compound	case	method	remark	result
unmodified copper (100)	ordered monolayer of the phosphonic acid C12H27O3P (R-PO(OH)2 → RPO3H* + ½ H2, R = dodecyl)	r²SCAN+rVV10 on rev-vdW-DF2 geometries	not checked against measurements; a small difference, which magnifies errors; at one density or more, a proton has passed between the heads, so the equation gives their average form	differential reaction energy per molecule from 4.51 to 5.26 molecules/nm² (negative = favorable) -2.7 eV
O vacancy in amorphous In–Ga–Zn–O with a cation ratio In:Ga:Zn of 2:1:3	162-atom sample no. 6	r²SCAN + transition-state theory	a learned potential made the glass; not checked against measurements	common logarithm of the defect's effective diffusion coefficient in cm² s⁻¹, 200 °C, E_F = E_C, trapping at charge 0 included -13.4
dried amorphous SiO2, with strained, exposed Si and 1.4 free OH per nm²	reaction SnCl4 → SnCl3* + Cl*, 1.45 nm² cell	ωB97M-V//r²SCAN+rVV10	r2SCAN+rVV10 missed its lab check on barriers; an unconfirmed saddle; one patch of a glass that a learned potential made; the slab has a lower form	activation energy E_a referenced to the adsorbed state 0.63 eV; transition-state level, with the zero of energy at the separated reactants -0.27 eV
H-terminated Si(111) (one H per top Si atom) with 10.4 H per nm² additionally adsorbed	1.15 nm² cell	r²SCAN+rVV10	a rebuilt layer, which a real surface needn't reach	Q_Bader (mean) of added H bound to 1 Si -0.67 e; mean H-Si bond distance for added H coordinated to 1 Si 1.491 Å
Mo(NH)Cl2* → Mo(HCl)NCl* on the Mo/N-terminated β-Mo2N(001) surface	-	rev-vdW-DF2	this method puts whole depositions too far uphill	ΔE_rxn (species adsorbed separately) 1.81 eV
GaN in the flat-layer P6_3/mmc-type hexagonal structure (planarity imposed), with Zn on 8.33% and Si on 8.33% of cation sites	stress-free, one quasi-random Ga40Zn4Si4N48 cell	DFT-r2SCAN	not checked against measurements	a-axis lattice parameter 3.292 Å; c-axis lattice constant 4.688 Å
InGaZnO4 (amorphous, low density, 5.24 g/cm³)	O atom (bonded to 2 Ga and 1 Zn; 2.85 Å from the defect) at an O vacancy holding one H (charge -1; as H on metal; the missing O was bonded to 2 In and 2 Zn; nearest metals In at 1.5 Å, In at 2.1 Å, Zn at 2.5 Å, Zn at 2.6 Å and Ga at 3.9 Å)	HSE06 on r²SCAN geometries	such values missed their lab check; a learned potential made the glass; metals trap two of the electrons, and in HSE06 such forms are almost never as stable as charge +1	¹⁷O C_Q 5.23 MHz
interstitial hydrogen near the interface between amorphous SiO2 and amorphous InGaZnO4 in model 2	2.0 Å into the amorphous SiO2 from interface 2, bonded to 1 O at charge +1, bonded to 1 Ga + 1 In at charge -1	HISS	one site in one model; shallow levels aren't counted	lowest-formation-energy charge state across the whole amorphous InGaZnO4 band gap 1 e
Mo3Si film grown by thermal ALD from sequential MoI4 and SiH4 exposures, in that order, on Si-terminated Mo3Si(110)	doses: 10 Pa for 2 s then 100 Pa for 10 s, with 5 s purges	a mean-field microkinetic model on rev-vdW-DF2 (worse than guessing on published processes)	this model missed its lab check; growth from the precursor alone may be false; some by-products' volatility is assumed; by-products leave only because the model's crowding weakens their binding; unlimited, CVD-like growth from an endless supply of gas, off the film's composition	net Mo loading per cycle at T = 400 °C 6600 atoms/nm²; net Si loading per cycle at T = 400 °C 13000 atoms/nm²
monoclinic ZrO2	silicon replacing zirconium, net spin 1 μB at charge +1 and 0 μB at charge 0, in a metastable form at charge 0	DD-r²SCAN	it has rearranged away from the named sites; the carrier changes its orbital on the way; such barriers missed their lab check, and real ones can be far lower	classical activation energy for electron capture at charge +1, from the CC diagram 1.73 eV; nonradiative electron capture barrier in the Marcus approximation, charge state +1 before capture 1.61 eV
dissociation of adsorbed SiCl3F into SiCl3* and F* on Si-terminated TaSi2(10-12)	-	rev-vdW-DF2	this method missed its lab check; the saddle is mainly another motion than the bond's breaking	forward activation barrier from the adsorbed reactant 0.64 eV; transition-state energy referenced to the vapor-phase reactant 0.24 eV
(10-10)-oriented AlN whose outermost Al atoms each carry one NH2 and whose outermost N atoms each carry one H	Al atom (in CH3Al; bonded to C, and to 3 N of the surface) of the adsorbed product of the step N-H* + N-AlMe2* → (N)2AlMe* + CH4 (earlier: AlMe3 monomer binds at N-H and loses Me as CH4), coverage 1.08 per nm²	PBEsol ΔSCF on r²SCAN+rVV10 geometries	not checked against measurements; the product may have lower forms	Al 2p3/2 core-level shift vs. Al bonded to 3 C in gas-phase Al(CH3)3 -1.93 eV
hydroxylated rutile SnO2(110), with 4.7 terminal OH and 4.7 bridging OH per nm², after replacing 0.8 OH per nm² by Cl	1.29 nm² cell	r²SCAN+rVV10	from a provisional projection; sensitive to the slab's thickness	initial mean ICOHP of intact Sn–O backbonds, surface Sn later bonded to 1 added Cl -4.54 eV; bond-averaged ICOHP for intact back bonds from surface Sn with 1 added Cl to neighboring O, after modification -4.57 eV
In-La co-doped wurtzite AlN with 8.33% In and 8.33% La on the cation sites	stress-free, one quasi-random Al40In4La4N48 cell	r²SCAN+rVV10	-	average Born dynamical charge of N transverse to the c axis -2.70 e; mean Z*_zz of N (z ∥ c) -2.83 e
polar orthorhombic (Pca21) ZrO2 with Lu on 12.5% of the cation sites and Nb on 12.5% of the cation sites	stress-free, one quasi-random Zr24Lu4Nb4O64 cell, single domain, axis 1 the long one and 3 along the polarization as counted from fluorite	r²SCAN+rVV10	not checked against measurements	piezoelectric charge coefficient (d33) -2.8 pm/V; piezoelectric charge coefficient (d31) -4.5 pm/V; piezoelectric charge coefficient (d32) -3.1 pm/V; piezoelectric charge coefficient (d15) -3.8 pm/V; piezoelectric charge coefficient (d24) 9.7 pm/V; d33,f with in-plane substrate clamping, along c -5.02 pm/V
SiGe (space group F-43m) doped with 8.7×10²⁰ cm⁻³ P occupying 3.7% of the Si sublattice	ordered alloy, periodic array of neutral dopants, at the undoped r2SCAN lattice, no spin-orbit coupling	TASK on r²SCAN geometries	the same calculation in HSE06 missed its lab check	rigid-band conductivity effective mass of the pure host at the same free-electron density 0.362 m_e; rigid-band unscreened plasma energy of the pristine host at equal electron density 1.82 eV
o-Hf0.5Zr0.5O2 (Pca2₁, polar)	(101) film at -3% biaxial strain, one quasi-random Hf16Zr16O64 cell, single domain, axis 1 the long one and 3 along the polarization as counted from fluorite	DFT-PBEsol	not checked against measurements	elastic tensor component C44 94 GPa; elastic tensor component C55 98 GPa; elastic tensor component C66 143 GPa
O vacancy with added 2 F near the interface of amorphous Al2O3 on β-Ga2O3(-201)	1.1 Å into the amorphous Al2O3 from interface 1	DFT-HSE06	one site in one model; a lower structure may be missing; not checked against measurements	binding energy (positive if bound) relative to 2 separate atoms of interstitial F 5.2 Å into the amorphous Al2O3 (Fermi level at the VBM of β-Ga2O3) -6.61 eV; binding energy (positive if bound) relative to 2 separate atoms of interstitial F 5.2 Å into the amorphous Al2O3 (Fermi level at mid-gap of β-Ga2O3) 4.81 eV
Mo(C6H6)2/t-MoSi2(112) (Si-terminated)	-	optB88-vdW//rev-vdW-DF2	the same calculation in rev-vdW-DF2 missed its lab check	E_ads (negative if bound) -1.17 eV; formation energy E_f with respect to solid molybdenum and gaseous CH4 and H2 12.98 eV
180° domain wall on the (11-20) plane in wurtzite SiC	the armchair inversion boundary	r²SCAN+rVV10	not checked against measurements	σ_DW 548.7 mJ/m²; Peierls energy barrier for one-step translation of the whole domain wall 586.2 mJ/m²; E_c for barrierless motion of the whole domain wall (0 K) 39 MV/cm; ΔP (across the wall) 382.8 μC/cm²
isolated system of one neutral arsenic atom and one neutral tantalum atom	lowest electronic state found, classical scattering by the repulsive part of the potential, by centre-of-mass energy	scalar-relativistic Hartree-Fock	not checked against measurements	diffusion cross-section Q⁽¹⁾ at E = 100 eV 4.76 Å²; diffusion cross-section Q⁽¹⁾ at E = 300 eV 3.01 Å²; diffusion cross-section Q⁽¹⁾ at E = 1000 eV 1.69 Å²; diffusion cross-section Q⁽¹⁾ at E = 3000 eV 0.947 Å²
bare Ru(0001)	reaction HfCp(NMe2)3 → Hf(C5H5)(NMe2)2* + NMe2* (HfCp(NMe2)3 = (cyclopentadienyl)tris(dimethylamido)hafnium) at a full inhibitor layer of methanethiol (bound by MeSH → CH3S* + ½ H2; 6.3 per nm²), less one molecule per cell,, 1.57 nm² cell	r²SCAN+rVV10	not checked against measurements; the inhibitors move aside, over an unknown barrier	transition-state level, with the zero of energy at the separated reactants 1.31 eV; activation energy E_a referenced to the adsorbed state 2.09 eV; inhibitor-induced shift in transition-state energy (inhibited minus uninhibited surface, each at its best site) 3.80 eV; ΔE_rxn (separated reactants → adsorbed products) 1.25 eV
the gas-phase ion-pair formation e⁻ + InH2(NEtMe) → InH(NEtMe)⁺ + H⁻ + e⁻	-	CCSD(T)//ωB97X-D3(BJ)	not checked against measurements	E_th (thermochemical, 0 K) 8.57 eV
SiO2 on Si(001) (model 3)	O atom (bonded to 2 Si at 1.60 Å with an angle of 156°; 2.9 Å from the defect's centre; 4.6 Å into the amorphous SiO2 from the interface) at an O dangling bond (backed by one Si) with F in place of the O (charge 0; 5.4 Å into the amorphous SiO2 from the interface) in a stack	HSE06 ΔSCF	atoms' shifts narrowly missed their lab check; one small model of the interface	defect-induced shift in the O 1s binding energy of the same atom -0.37 eV